r²SCAN run on WFeIr2 in I4/mmm, (1 0 0) surface plane, 3.8 Å thick film finished: work function = 5.00 eV
OFR2 run on NaLi2AcP2 in P-3m1, neutral lithium-on-sodium antisite defect (Li_Na), simulation box of 54 atoms finished: calculated widest gap near the Fermi level = 1.023 eV, calculated gap between filled and empty levels = 1.023 eV